First-principles data

According to r²SCAN, Be₃ZnRbF₉ [P6̄c2, no. 188] has a CBM effective mass of 0.63 m0. According to r²SCAN, Ni₂Y₅Ge [I4/mcm, no. 140] has a number of interstitial electrons per formula unit of 0.14.